DFT results

amorphous InGaZnO4 cooled from the melt at 3 K/ps, O atom (neighbours Ga at 1.81 Å (which has 4 O), Zn at 1.97 Å (5 O), In at 2.05 Å (4 O); 3.57 Å from the defect) at an O vacancy holding one H (charge 0; as H on metal; the missing O was bonded to 2 In, 1 Ga and 1 Zn; nearest metals In at 1.6 Å, Ga at 2.3 Å, Zn at 2.3 Å, In at 2.4 Å and Ga at 3.4 Å)
functional: HSE06 on r2SCAN geometries
remark: not checked against measurements; a learned potential made the glass; it may ionize in a larger cell; this form is never the stable one in HSE06
one-third of the trace of the ¹⁷O hyperfine tensor: -54.4 MHz
principal value of A(¹⁷O) with the smallest magnitude: -42.3 MHz
¹⁷O hyperfine tensor eigenvalue of second-largest magnitude: -42.6 MHz
¹⁷O hyperfine coupling A_zz (largest-magnitude principal value): -78.2 MHz